{"compound": "YF3", "space_group": "Cmcm, No. 63", "method": "GW (G0W0@r2SCAN)", "computed band gap [eV]": 12.03}
{"compound": "Na2UTiO6", "space_group": "R3", "method": "hybrid DFT (HSE06)", "computed band gap [eV]": 4.05}